## triclinic Ag2HPS4 in P1
PET-MAD-S 1.6 (machine-learned potential) results
E_f: -0.3 eV atom⁻¹

## tetragonal SrMgSF2 in P4mm
DFT-PBEsol results
E_f: -2.9 eV atom⁻¹

## rock-salt CdO
RPA@r²SCAN results
E_f: -1.2 eV atom⁻¹
measured: formation enthalpy -258.2 kJ/mol (fcc, 298 K)

## orthorhombic Cu2SiS3 in Imm2
MS1 results
remark: doubtful: it includes the strain energy of another functional's geometry
E_f: -0.4 eV atom⁻¹

## tetragonal Nb5VSn2 in P-4m2
TM results
remark: doubtful: it includes the strain energy of another functional's geometry
E_f: -0.3 eV atom⁻¹

## tetragonal Au2AgCu in P4/mmm
DFT-r2SCAN results
E_f: -0.1 eV atom⁻¹

## tetragonal CaCoAlSi2 in I-4m2
MACE-MPA-0 (machine-learned potential) results
E_f: -0.5 eV atom⁻¹

## tetragonal CaPd2Zn2 in I4/mmm
OFR2 results
E_f: -0.5 eV atom⁻¹

## tetragonal MoNiAl2 in P4/mmm
TM results
E_f: -0.3 eV atom⁻¹

## hexagonal Mo4RuAlN2 in P-6m2
DFT (LDA) results
remark: doubtful: it includes the strain energy of another functional's geometry
E_f: -0.3 eV atom⁻¹

## monoclinic Rh3AgGa2 in P2/m
DFT-PBEsol results
remark: doubtful: it relaxed to a cell whose proportions differ from the given one's by over 8%
E_f: -0.4 eV atom⁻¹

## RbAuO2 in Cmcm
DFT-r2SCAN results
E_f: -0.9 eV atom⁻¹

## La2SbSe in R-3m
DFT-r2SCAN results
E_f: -1.9 eV atom⁻¹

## MoSeTe in Pm
PET-MAD-S 1.6 (machine-learned potential) results
remark: doubtful: it includes the strain energy of another functional's geometry
E_f: -0.5 eV atom⁻¹

## tetragonal LuSc3In4 in I4/mmm
PET-MAD-S 1.6 (machine-learned potential) results
E_f: -0.5 eV atom⁻¹

## triclinic HgI2Br in P1
SCAN+rVV10 results
E_f: -0.5 eV atom⁻¹

## cubic MgZn2Ir in Fm-3m
DFT-r2SCAN results
E_f: -0.3 eV atom⁻¹

## Ba2Zn4AlGaSn2 in Amm2
BEEF-vdW results
E_f: -0.4 eV atom⁻¹

## monoclinic ThSe2Cl2 in C2/m
DFT-r2SCAN results
remark: doubtful: it includes the strain energy of another functional's geometry
E_f: -1.9 eV atom⁻¹

## orthorhombic Mg3CdO4 in Pmmm
DFT-r2SCAN results
E_f: -2.5 eV atom⁻¹

## orthorhombic P2OS2 in Cmc2_1
HSE06+D3(BJ) results
E_f: -0.5 eV atom⁻¹

## rhombohedral Sn5C3 in R3m
DFT-HSE06 results
E_f: 0.7 eV atom⁻¹

## rhombohedral Ti2VMo2 in R-3m
DFT-PBEsol results
E_f: -0.1 eV atom⁻¹

## tetragonal LaAsO4 in I4_1/amd
vdW-DF-cx results
E_f: -2.4 eV atom⁻¹
measured: LaAsO4 (P21/c): formation enthalpy -1556.9 kJ/mol (298 K)